Simulation summary

[Sr(NH3)(OH)(H2O)5]+ in water, spin singlet, pentagonal-bipyramidal coordination | ωB97M-V/SMD//B3LYP-D4 with no outer waters | Wiberg bond order of the Sr–NH3 bond: 0.07 | Wiberg bond index (WBI) between Sr and the hydroxo ligand: 0.10 | WBI for the Sr–O_water bond: 0.05